| crystal | space group | system | theory | result | measured |
|---|---|---|---|---|---|
| Ga2TeSe | R3m, #160 | - | MACE-MPA-0+D3(BJ) (machine-learned potential) | lowest optical-branch frequency at the BZ center (negative for an imaginary mode) 51.15 cm^-1 | - |
| Bi2RuFeO6 | C2/m, #12 | - | MACE-MPA-0 (machine-learned potential) | lowest optical-branch frequency at the BZ center (negative for an imaginary mode) -189.3 cm^-1 | - |
| SnCuO2 | P4mm | - | optB88-vdW | lowest optical-branch frequency at the BZ center (negative for an imaginary mode) 153.7 cm^-1 | - |
| gallium monophosphide (GaP) | P63mc, #186 | with the lattice vectors of InP | PET-OMat-S (machine-learned potential) | lowest optical-branch frequency at the BZ center (negative for an imaginary mode) 82.10 cm^-1 | - |
| Hg2SSe | P3m1, #156 | under biaxial strain of -2.4% in the (0001) plane | MACE-MPA-0 (machine-learned potential) | lowest optical-branch frequency at the BZ center (negative for an imaginary mode) 22.53 cm^-1 | - |
| alpha-trisilicon tetranitride | - | -3.6% (0001) biaxial strain, out-of-plane dimension fixed | DFT-PBEsol | lowest optical-branch frequency at the BZ center (negative for an imaginary mode) 178.9 cm^-1; relative permittivity εr (electronic contribution, averaged over directions) 4.277 | unstrained Si3N4 (amorphous): electronic permittivity = 3.8 |
| AgSbOS | P3m1, #156 | - | MACE-MPA-0 (machine-learned potential) | lowest optical-branch frequency at the BZ center (negative for an imaginary mode) -133.4 cm^-1 | - |
| In2S3 | R-3c | +2.4% biaxial strain in the (0001) plane | BLYP | lowest optical-branch frequency at the BZ center (negative for an imaginary mode) 48.69 cm^-1 | - |